Calculated properties

the dissociation of adsorbed SiH3N(CH3)2 into adsorbed SiH2N(CH3)2 and H on the Ta-covered, Si-terminated TaSi2(10-12) surface (17.7 Ta nm⁻²) (surface cell area 1.53 nm²) was studied in harmonic transition-state theory on optB88-vdW//rev-vdW-DF2 (remark: the same calculation in rev-vdW-DF2 missed its lab check on clean surfaces' barriers; an adsorbed state may be short-lived; it may split as it lands; the layer has a lower arrangement that the search missed; may be too fast, as any rise to the separated fragments isn't counted), where its log10 of the forward rate constant in s⁻¹ (200 °C) equals 11.1, its log10 of the forward rate constant in s⁻¹ (300 °C) equals 11.5 and its log10 of the forward rate constant in s⁻¹ (400 °C) equals 11.7. monoclinic (P21/c) ZrO2 with Y on 6.25% of the cation sites and W on 3.12% of the cation sites (stress-free, one quasi-random Zr29Y2WO64 cell) was studied in r2SCAN+rVV10, where its mean static permittivity (at fixed strain) equals 20.3, its lowest principal static permittivity (at fixed strain) equals 16.3, its middle principal static permittivity (at fixed strain) equals 21.4 and its highest principal static permittivity (at fixed strain) equals 23.2. Within harmonic transition-state theory on optB88-vdW//rev-vdW-DF2, the reaction CH3OH* → CH3O* + H* on Ru(0001) precovered with 2.9 PF3 per nm² (1.02 nm² cell) (remark: the same calculation in rev-vdW-DF2 missed its lab check on clean surfaces' barriers; any barrier to entering the layer is left out) is found to have a log10 of the reaction probability per collision from the gas (300 °C, if the layer doesn't block it) of -1.8. An O atom (bonded to 3 Ga; 2.66 Å from the defect) at an O vacancy with one H 2.1 Å away (charge -1; as H on metal; the missing O was bonded to 3 Ga; the metals nearest to the vacant site are Ga at 1.5 Å, Ga at 1.7 Å, Ga at 2.5 Å, Ga at 3.5 Å and Zn at 3.5 Å) in gallium zinc oxide (amorphous, 5 Ga per 1 Zn) was studied in HSE06 on r2SCAN geometries (remark: such values missed their lab check; a learned potential made the glass; metals trap two of the electrons), where its quadrupole coupling C_Q of ¹⁷O equals 5.08 MHz.